r²SCAN + SOC gives holes in the valence band of ordered ZnTe<sub>0.2</sub>Se<sub>0.8</sub> (space group R3m) (remark: The undoped crystal's own electrons and holes change the coefficient by 10 μV/K or more up to 10¹⁸ per cm³ at 900 K, and the second set's often at heavier doping and lower temperature too. Those values hang on the gap, and on giving electrons and holes the same relaxation time. r2SCAN usually makes a gap too narrow. HSE06 gives these bands a gap of 1.17 eV) a Seebeck coefficient at 300 K and a carrier concentration of 1e+18 cm⁻³ of 395 μV K⁻¹, a Seebeck coefficient at 300 K and a carrier concentration of 1e+19 cm⁻³ of 198 μV K⁻¹ and a Seebeck coefficient at 300 K and a carrier concentration of 1e+20 cm⁻³ of 39 μV K⁻¹.

r²SCAN + SOC gives electron transport in TiCu<sub>2</sub>Ag<sub>2</sub>S<sub>4</sub> (space group I-42m) a Seebeck coefficient at 300 K and a carrier concentration of 1e+18 cm⁻³ of -660 μV K⁻¹, a Seebeck coefficient at 300 K and a carrier concentration of 1e+19 cm⁻³ of -462 μV K⁻¹, a Seebeck coefficient at 300 K and a carrier concentration of 1e+20 cm⁻³ of -268 μV K⁻¹ and a Seebeck coefficient at 300 K and a carrier concentration of 1e+21 cm⁻³ of -107 μV K⁻¹.